{"formula": "amorphous InGaO_x (In/Ga = 1/5)", "case": "O atom (neighbours Ga at 1.83 Å (which has 4 O), Ga at 1.84 Å (4 O), In at 2.19 Å (6 O)), quenched sample no. 6, free of defects, convolved with a 1 eV broadening function, energies calibrated on the observed peak of ZnO", "xc": "LAK with a full core hole on r2SCAN geometries", "remark": "such values missed their lab check; a learned potential made the glass", "leading-edge position of the O K-edge XAS at σ_abs = 0.25 Mb [eV]": 532.52, "center of gravity of the O K-edge absorption from 528 to 548 eV [eV]": 538.57, "photon energy of the 1st of 2 absorption maxima at the oxygen K edge [eV]": 534.7, "energy position of oxygen K-edge XANES peak 2 of 2 [eV]": 545.4}
{"formula": "reaction Al(CH3)2Cl* → Al(CH3)2* + Cl* on Al-terminated Al3Ti(110) precovered with 3.6 CH3CH(CH3)O per nm²", "case": "A = 1.4 nm²", "xc": "r2SCAN+rVV10//rev-vdW-DF2", "remark": "the same calculation in rev-vdW-DF2 missed its lab check on clean surfaces' barriers; the saddle has no imaginary mode on a rigid slab; the layer rearranges into a higher form than its reference, and a lower one may exist; any barrier to entering the layer is left out", "apparent activation barrier, referenced to the gas-phase reactant [eV]": -0.54}
{"formula": "Mo", "sg": "Im-3m", "case": "Ru-Cl complex formed by replacing two Mo atoms with one Ru and one Cl, 108-site supercell, 4.76 Å apart on lattice sites 4.46 Å apart, no shared host neighbours", "xc": "DFT (r2SCAN)", "relaxation volume difference ΔΩ_rel (pair minus sum of isolated defects) [Å3]": 0.0, "largest displacement among the host lattice atoms [angstrom]": 0.08, "net Bader charge of ruthenium [e]": -0.82, "minimum Ru-Mo distance [angstrom]": 2.74, "distance of the ruthenium atom from its nominal lattice position [angstrom]": 0.00, "net Bader charge of chlorine [e]": -0.79}
{"formula": "wurtzite-type GaN with beryllium substituted on 12.5% and hafnium on 12.5% of the cation sites", "case": "zero pressure, single Ga36Be6Hf6N48 SQS realization, uniform (no nucleation or domain walls) switching through the layered hexagonal structure", "xc": "HSE06 on r2SCAN+rVV10 geometries", "remark": "not checked against measurements", "polarization switching barrier [meV per formula unit]": 324.1}
{"formula": "amorphous GaZnO_x (Ga/Zn = 2/1)", "case": "O atom (neighbours Ga at 1.85 Å (which has 4 O), Ga at 1.87 Å (4 O), Ga at 1.92 Å (4 O); 3.99 Å from the defect) at an O vacancy (charge +2; the missing O was bonded to 2 Ga and 1 Zn; nearest metals Ga at 2.1 Å, Zn at 2.1 Å, Ga at 2.5 Å, Zn at 2.8 Å and Ga at 3.1 Å), 1 eV broadening applied, energy calibrant: measured ZnO peak", "xc": "LAK with a full core hole on r2SCAN geometries", "remark": "not checked against measurements; a learned potential made the glass; includes a lasting rearrangement of the glass", "X-ray absorption cross-section σ at O K-edge peak 1 of 2 [Mb]": 1.24, "O K-edge absorption cross section at the 2nd of 2 peaks [Mb]": 0.50}
{"formula": "bare m-ZrO2(-111)", "case": "band of the antisymmetric C-H stretch of CH3 bonded to N (the higher in wavenumber of 2 such; one mode per cell) at the reacting site after the step SiMe3(NMe2) → SiMe3* + NMe2*, simulation cell of 1.3 nm²", "xc": "DFT (PBEsol)", "remark": "the product may have lower forms", "bond length averaged over the stretching bonds [angstrom]": 1.105}
{"formula": "alpha-GaN", "case": "Be_Ga–Be_Ga, charge -1, Cs symmetry, local vibrational mode: the 9th highest of 9, in a phonon gap", "xc": "DFT (r2SCAN)", "mode kinetic energy fraction on the defect Be with the shorter nearest-neighbor Be–N distance": 0.61, "squared amplitude of the normalised mass-weighted eigenvector on one N atom at a distance of 1.72 Å from the defect Be": 0.06, "squared amplitude of the normalised mass-weighted eigenvector on one N atom at a distance of 1.71 Å from the defect Be": 0.06, "squared amplitude of the normalised mass-weighted eigenvector on one N atom at a distance of 1.77 Å from the defect Be": 0.04, "fraction of the mode's kinetic energy on the defect Be atom that is farther from its nearest N": 0.04, "squared amplitude of the normalised mass-weighted eigenvector on one N atom at a distance of 1.70 Å from the defect Be": 0.02}
{"formula": "gas-phase ligand exchange via proton transfer RhF6 + (CH3)3CNH2 → Rh((CH3)3CNH)F5 + HF", "xc": "transition-state theory with Eckart tunneling on ωB97M-V//ωB97X-D3(BJ)", "remark": "this method missed its lab check on rates; in ωB97M-V at 300 °C it's limited by collisions, so only an upper bound; overstated, as the saddle lies below the reactants", "base-10 logarithm of the limiting high-pressure rate constant k_∞ in cm³ molecule⁻¹ s⁻¹ at 100 °C": -9.5, "base-10 logarithm of the limiting high-pressure rate constant k_∞ in cm³ molecule⁻¹ s⁻¹ at 200 °C": -9.5, "base-10 logarithm of the limiting high-pressure rate constant k_∞ in cm³ molecule⁻¹ s⁻¹ at 300 °C": -9.4, "base-10 logarithm of the limiting high-pressure rate constant k_∞ in cm³ molecule⁻¹ s⁻¹ at 400 °C": -9.4}
{"formula": "4H polytype of SiC (P6₃mc) with thallium substituted for 6.25% of its carbon atoms (3.0×10²¹ dopants per cm³)", "case": "neutral dopants periodically arranged on hexagonal sites (4 Si neighbors, symmetry 3m), undoped lattice constants from r2SCAN, SOC omitted", "xc": "DFT (r2SCAN)", "remark": "not checked against measurements; the structure may be peculiar to so small a cell; another form is close in energy, and other methods may prefer it", "valence-band shift ΔE_v relative to the undoped crystal, aligned at the host cores [eV]": -0.309, "Bloch spectral weight of the VB edge [%]": 71, "fraction of the valence band edge state on thallium [%]": 0.3}
{"formula": "[Fe(C2H7NO)2(H2O)2]²⁺(aq)", "case": "octahedral, quintet, ligand bound by 2 alcohol OH and 2 amine N, protonated at coordinated alcohol O ×2; ligand, in any protonation state: ethanolamine", "xc": "B3LYP-D4/C-PCM with no outer waters", "internuclear distance between the most positively charged H and the O bonded to it [angstrom]": 0.971, "ZPVE [kJ/mol]": 656.2, "number of atoms directly bonded to the iron atom": 6}
{"formula": "Mo3Al intermetallic", "sg": "Pm-3n", "case": "vacancy-mediated Pt diffusion, Mo sublattice, paired with V_Mo, rich limits at the elemental references or the onset of spontaneous vacancy formation, other compounds not considered", "xc": "DFT (r2SCAN)", "remark": "this method missed its lab check; an upper bound; diffusion in real samples may be far faster", "E_a for diffusion, equilibrium c_v, Mo-rich [eV]": 5.84, "E_a for diffusion, equilibrium c_v, Al-rich [eV]": 5.50}
{"formula": "a-Ga2O3", "case": "Ga atom (bonded to 5 O; 3.62 Å from the defect) at an O vacancy holding two H (charge 0; as two H on metals; the missing O was bonded to 3 Ga; nearest metals Ga at 1.7 Å, Ga at 2.1 Å, Ga at 2.9 Å, Ga at 3.2 Å and Ga at 3.5 Å)", "xc": "DFT (r2SCAN)", "remark": "not checked against measurements; a learned potential made the glass; with the core hole its sign may differ", "Ga 1s binding energy shift without final-state effects, relative to the Ga average in the defect-free film [eV]": -0.64, "Ga 1s binding energy shift without final-state effects, relative to the same atom in the absence of the defect [eV]": 0.04}
{"formula": "wurtzite ZnO:Ga with 8.33% cation-site substitution and 4.17% of cation sites vacant for charge compensation", "case": "zero pressure, single Zn42Ga4O48 SQS realization, uniform (no nucleation or domain walls) switching through the layered hexagonal structure", "xc": "DFT-LDA", "half of the polarisation reversal 2P_s along the c-axis [μC/cm2]": 87.1}
{"formula": "the reaction Ni(tmeda)Cl2* → Ni(tmeda)Cl* + Cl* on Al-terminated Ni2Al3(10-11)", "case": "tmeda: tetramethylethylenediamine", "xc": "harmonic transition-state theory on optB88-vdW//rev-vdW-DF2", "remark": "the same calculation in rev-vdW-DF2 missed its lab check on barriers; it probably has a faster way to split", "log10 of the forward rate coefficient in s⁻¹ at 200 °C": 12.2, "log10 of the forward rate coefficient in s⁻¹ at 300 °C": 12.3, "log10 of the forward rate coefficient in s⁻¹ at 400 °C": 12.3, "lg(k_rev/s⁻¹) at 300 °C, site-normalised, unit coverages": 6.9, "common logarithm of the reaction probability per molecule striking the surface from the gas at 300 °C": 0.0}
{"formula": "β-Si3N4", "case": "Ge_Si–P_Si, μ_tot(q = 0) = 1 μB, μ_tot(q = -1) = 0 μB, q = 0 in a metastable atomic configuration", "xc": "DFT (r2SCAN)", "remark": "one charge is never the lowest (negative U); it has rearranged away from the named sites; one vibration describes it poorly; the carrier moves to other atoms on the way, and a lower barrier may exist; such barriers missed their lab check, and real ones can be far lower", "classical thermal barrier for hole capture from the 1D configuration-coordinate model, starting charge state -1 [eV]": 0.28, "ΔE_b for h⁺ capture (Marcus), initial charge state -1 [eV]": 0.00}
{"formula": "the reaction Rh(acac)(CO)2* → Rh(CO)2* + acac* on Rh(111)", "case": "acac: acetylacetonate", "xc": "harmonic transition-state theory on optB88-vdW//rev-vdW-DF2", "remark": "the same calculation in rev-vdW-DF2 missed its lab check on barriers; a ligand is bound by another atom than usual; the barrier may be too low, as DFT didn't follow the whole path; DFT didn't follow the whole path", "lg(k_rev/s⁻¹) at 300 °C, site-normalised, unit coverages": 8.4}